Simulation summary

| Compound | Case | Method | Remark | Energy of molecular adsorption, with negative values meaning bound [eV] |
|---|---|---|---|---|
| Si$_{0.5}$Ge$_{0.5}$(100)-(2×1):Cl (1 Cl per dimer atom) | SiHCl3 adsorbed, 1.22 nm² surface unit cell | r2SCAN+rVV10 | not checked against measurements; one random arrangement of the alloy | -0.28 |